At the r2SCAN level, S substituting for Cu at the (112)[1-10] symmetric tilt grain boundary in θ-CuAl2 (substituting for Cu 0.3 Å from the boundary plane, one solute atom per 0.83 nm²) (remark: not checked against measurements; the solute relaxes over 1 Å off that site) shows a segregation energy from a substitutional site in bulk CuAl2 (negative if bound) of -0.99 eV.